First-principles data

PBEsol ΔSCF on r2SCAN+rVV10 geometries gives a Sb atom (in C8H23OSb2Si2; bonded to O and Sb, and to O of the surface) of the adsorbed product of the step O-Sb(OEt)2* + Sb(SiMe3)3 → O-Sb(OEt)(Sb(SiMe3)2)* + SiMe3(OEt) (earlier: Sb(OEt)3 binds at O-H and loses OEt as EtOH) on α-cristobalite SiO2(101) surface with 4.9 single silanol groups per nm² (0.61 nm⁻² coverage) (remark: not checked against measurements; the product may have lower forms; less sure, as electrons probably drifted into a level that the hole pulls down) a core-level Sb 3d5/2 binding-energy shift (relative to Sb bonded to 3 O in gaseous Sb(OEt)3) of -0.40 eV.